Computed values

tetragonal MnW5Si2 [P-4m2] | HSE | electronic density of states near the Fermi level (within about 0.4 eV) 0.357 states/eV per atom | VRH shear modulus G 151.7 GPa | Young's modulus (Voigt–Reuss–Hill average) 388.5 GPa | highest phonon frequency at q = 0 for the cell used in the calculation 376.4 1/cm | polycrystalline Poisson's ratio ν (Hill average) 0.281 | longitudinal acoustic velocity (polycrystalline average) 5.735 km s⁻¹
tetragonal Ga4GeAs2Se [I-42m] | SevenNet-0 (machine-learned potential) | VRH shear modulus G 19.45 GPa | Young's modulus (Voigt–Reuss–Hill average) 51.32 GPa | stiffness matrix element C11 68.66 GPa | stiffness matrix element C12 39.69 GPa | stiffness matrix element C13 36.05 GPa | stiffness matrix element C33 65.89 GPa
CrB-type YSi [Cmcm], -1.5% axial strain in the [010] direction | HSE | average volume per atom 21.3 Å³ per atom
tetragonal ZnGa2SiAs4 [I-42m], ε_biax = +1% in the (100) plane | HSE | calculated band gap E_g 1.51 eV
hexagonal TiWAl [P6_3/mmc] | r²SCAN | average volume per atom 15.5 Å³ per atom
hexagonal TiRhAl [P6_3/mmc] | r²SCAN | enthalpy of formation -0.83 eV per atom
beta-CdP2 [P43212] | GGA-PBEsol | static relative permittivity 11.7
orthorhombic TiIrPtFe [Pmmm] | LAK (remark: doubtful) | magnetic moment per atom 0.68 μB per atom
orthorhombic Ti2PdSi2 [Immm] | r²SCAN | enthalpy of formation -0.77 eV per atom
tetragonal AlTiTa [P4/nmm], cell parameters taken from MgTiTa | TPSS | electronic density of states near the Fermi level (within about 0.2 eV) 1.159 states/eV per atom
orthorhombic LiNaNb2S6 [Pmm2] | GGA-PBEsol | lowest optical phonon frequency at Γ (imaginary shown as negative) -89.36 1/cm
tetragonal Ta2MoLi [P4/mmm] | r²SCAN | room-temperature resistivity 25.3 μΩ·cm
orthorhombic Na3SrCa2AsSb2 [Amm2] | GGA-PBEsol | average volume per atom 27.7 Å³ per atom
monoclinic K2HOCl [P2_1/m] | SCAN+rVV10 | CBM effective mass 0.46 m_e
tetragonal YZr2N3 [I4/mmm], +1% (001) biaxial strain, out-of-plane dimension fixed | MS-B86bl | electronic density of states near the Fermi level (within about 0.2 eV) 0.272 states/eV per atom | energy difference ΔE with respect to the unstrained lattice 4.083 meV atom⁻¹ | average in-plane stress (tensile positive) 5.186 GPa
monoclinic K2CaHfS4 [P2/m] | GW (G0W0@HSE06) | calculated E_g (direct) 2.978 eV
rhombohedral CsRb2LaI6 [R3] | r²SCAN | enthalpy of formation -1.90 eV per atom
orthorhombic MoPt [Pmma], +1% axial strain in the [001] direction | AM05 | electronic density of states near the Fermi level (within about 0.2 eV) 0.720 states/eV per atom | Fermi velocity averaged over the Fermi surface 3.776 10⁵ m/s | energy difference ΔE with respect to the unstrained lattice 1.935 meV atom⁻¹ | uniaxial stress σ (positive in tension) 4.344 GPa
Y2AgAuTe [P-6m2], at 1.5 GPa | GGA-PBEsol | cell parameter a 4.517 Å | c-axis lattice parameter 7.096 Å | density ρ 8.083 g/cm3 | mean nearest-neighbour distance 2.926 Å | smallest first-neighbour distance of tellurium 3.205 Å | distance from Te to its farthest first-shell neighbor 3.548 Å
triclinic GaPSSe3 [P1] | GGA-PBEsol (remark: without LO-TO splitting) | highest optical phonon frequency at Γ 501 1/cm
orthorhombic CoSi [Pnma], ε_biax = -1.2% in the (001) plane | LDA (VWN) | electronic density of states near the Fermi level (within about 0.2 eV) 0.521 states/eV per atom
BeZnGe2As4 [I-4] | r²SCAN | average volume per atom 21.1 Å³ per atom
orthorhombic LaFe2C2 [Fmmm] | r²SCAN | cell parameter a 4.869 Å | unit-cell edge length b 4.870 Å | c-axis lattice parameter 10.39 Å | density ρ 7.400 g/cm3 | mean nearest-neighbour distance 2.135 Å | average bond length from Fe to its 4 closest atoms 1.918 Å
rhombohedral IrNiSn4 [R-3m] | PET-OMat-S (machine-learned potential) | lowest optical phonon frequency at Γ (imaginary shown as negative) 63.85 1/cm